amorphous InGaZnO_x (In/Ga/Zn molar ratio 4/1/1), In atom (bonded to 5 O at 2.07 to 2.54 Å), quenched sample no. 6, free of defects | HSE06 on r2SCAN geometries (remark: such values missed their lab check, which had only other elements; a learned potential made the glass) | quadrupole coupling C_Q of ¹¹⁵In: -182 MHz
gas-phase dissociative ionization e⁻ + PdCpH → PdH + Cp⁺ + 2 e⁻ | ωB97M-V//ωB97X-D3(BJ) (remark: not checked against measurements; unsure, as CCSD(T) disagrees) | thermochemical threshold energy at 0 K: 10.23 eV
Co/Al(111) (single adatom, 1.5% biaxial tensile strain) | DFT-PBEsol (remark: not checked against measurements; the adatom is metastable, as it's lower once it enters or rearranges the surface; functionals disagree on its spin) | hopping diffusion barrier in the easiest direction: 0.484 eV
amorphous HfO2 with 6.7 OH groups/nm², surface O atom (bonded to 3 Hf; 3.9 Å below the adsorbate-free surface's top heavy atom) beside reacted SiH3Cl (split into SiH3 (on O) and Cl (on Hf)), coverage = 0.84/nm2 | r2SCAN+rVV10 (remark: one small patch, and a learned potential made the glass; other products may be lower) | shortest bond length O-Hf: 2.00 Å | longest bond length O-Hf: 2.15 Å